[r²SCAN] Sr3Au3Al2 (space group Cmcm): volume-normalized absorption cross section of a small nanosphere in water (400–700 nm) = 26 μm²/μm³, volume-normalized absorption cross section of a small nanosphere in water (700–1350 nm) = 5.1 μm²/μm³
[r²SCAN] La3AuIn2 (space group P4/mmm): volume-normalized absorption cross section of a small nanosphere in water (400–700 nm) = 20 μm²/μm³, volume-normalized absorption cross section of a small nanosphere in water (700–1350 nm) = 5.1 μm²/μm³
[r²SCAN] BaPd2Ag10 (space group Fmmm): volume-normalized absorption cross section of a small nanosphere in water (400–700 nm) = 32 μm²/μm³, volume-normalized absorption cross section of a small nanosphere in water (700–1350 nm) = 4.2 μm²/μm³
[r²SCAN] CaY (space group R-3m): volume-normalized absorption cross section of a small nanosphere in water (400–700 nm) = 35 μm²/μm³, volume-normalized absorption cross section of a small nanosphere in water (700–1350 nm) = 6.3 μm²/μm³
[r²SCAN] Ba2MgZn (space group Fm-3m): volume-normalized absorption cross section of a small nanosphere in water (400–700 nm) = 32 μm²/μm³, volume-normalized absorption cross section of a small nanosphere in water (700–1350 nm) = 9.8 μm²/μm³
[r²SCAN] Mg4Zn3In (space group P4/mmm): volume-normalized absorption cross section of a small nanosphere in water (400–700 nm) = 8.3 μm²/μm³, volume-normalized absorption cross section of a small nanosphere in water (700–1350 nm) = 0.90 μm²/μm³
[r²SCAN] BaCuN (space group P42/mmc): volume-normalized absorption cross section of a small nanosphere in water (400–700 nm) = 12 μm²/μm³, volume-normalized absorption cross section of a small nanosphere in water (700–1350 nm) = 3.7 μm²/μm³
[r²SCAN] Pd2AgGa8 (space group C2/m): volume-normalized absorption cross section of a small nanosphere in water (400–700 nm) = 9.1 μm²/μm³, volume-normalized absorption cross section of a small nanosphere in water (700–1350 nm) = 2.5 μm²/μm³
[r²SCAN] MgPt5 (space group Cmmm): volume-normalized absorption cross section of a small nanosphere in water (400–700 nm) = 12 μm²/μm³, volume-normalized absorption cross section of a small nanosphere in water (700–1350 nm) = 2.8 μm²/μm³
[r²SCAN] ZrNiC (space group P-62m): volume-normalized absorption cross section of a small nanosphere in water (400–700 nm) = 11 μm²/μm³, volume-normalized absorption cross section of a small nanosphere in water (700–1350 nm) = 5.2 μm²/μm³
[r²SCAN] Th2Hg3Sn3 (space group Pmmm): volume-normalized absorption cross section of a small nanosphere in water (400–700 nm) = 19 μm²/μm³, volume-normalized absorption cross section of a small nanosphere in water (700–1350 nm) = 3.7 μm²/μm³
[r²SCAN] SrCuAu4Al2 (space group R-3m): volume-normalized absorption cross section of a small nanosphere in water (400–700 nm) = 24 μm²/μm³, volume-normalized absorption cross section of a small nanosphere in water (700–1350 nm) = 2.4 μm²/μm³
[r²SCAN] BaPdAuAl2 (space group P4/nmm): volume-normalized absorption cross section of a small nanosphere in water (400–700 nm) = 29 μm²/μm³, volume-normalized absorption cross section of a small nanosphere in water (700–1350 nm) = 4.9 μm²/μm³
[r²SCAN] CaLa3Al8 (space group R3m): volume-normalized absorption cross section of a small nanosphere in water (400–700 nm) = 13 μm²/μm³, volume-normalized absorption cross section of a small nanosphere in water (700–1350 nm) = 4.0 μm²/μm³
[r²SCAN] RhCu8Zn6 (space group R-3): volume-normalized absorption cross section of a small nanosphere in water (400–700 nm) = 22 μm²/μm³, volume-normalized absorption cross section of a small nanosphere in water (700–1350 nm) = 3.8 μm²/μm³
[r2SCAN+rVV10] La3C2Br3 (space group C2221): volume-normalized absorption cross section of a small nanosphere in water (400–700 nm) = 19 μm²/μm³, volume-normalized absorption cross section of a small nanosphere in water (700–1350 nm) = 6.1 μm²/μm³
[r²SCAN] NdAg2Ge2 (space group I4/mmm): volume-normalized absorption cross section of a small nanosphere in water (400–700 nm) = 17 μm²/μm³, volume-normalized absorption cross section of a small nanosphere in water (700–1350 nm) = 6.3 μm²/μm³
[r²SCAN] ScRh3Ga2 (space group Cmmm): volume-normalized absorption cross section of a small nanosphere in water (400–700 nm) = 13 μm²/μm³, volume-normalized absorption cross section of a small nanosphere in water (700–1350 nm) = 5.7 μm²/μm³
[r²SCAN] YZnSi (space group P63/mmc): volume-normalized absorption cross section of a small nanosphere in water (400–700 nm) = 14 μm²/μm³, volume-normalized absorption cross section of a small nanosphere in water (700–1350 nm) = 6.5 μm²/μm³
[r²SCAN] Nb4NiSi (space group P4/mcc): volume-normalized absorption cross section of a small nanosphere in water (400–700 nm) = 11 μm²/μm³, volume-normalized absorption cross section of a small nanosphere in water (700–1350 nm) = 3.4 μm²/μm³
[r²SCAN] Nb2Ni3Ge (space group P63/mmc): volume-normalized absorption cross section of a small nanosphere in water (400–700 nm) = 12 μm²/μm³, volume-normalized absorption cross section of a small nanosphere in water (700–1350 nm) = 3.7 μm²/μm³
[r²SCAN] La2Rh2Au3 (space group C2/m): volume-normalized absorption cross section of a small nanosphere in water (400–700 nm) = 13 μm²/μm³, volume-normalized absorption cross section of a small nanosphere in water (700–1350 nm) = 5.0 μm²/μm³
[r²SCAN] La3PdN (space group Pnma): volume-normalized absorption cross section of a small nanosphere in water (400–700 nm) = 25 μm²/μm³, volume-normalized absorption cross section of a small nanosphere in water (700–1350 nm) = 7.7 μm²/μm³
[r²SCAN] CaRh6Se8 (space group R-3): volume-normalized absorption cross section of a small nanosphere in water (400–700 nm) = 17 μm²/μm³, volume-normalized absorption cross section of a small nanosphere in water (700–1350 nm) = 5.3 μm²/μm³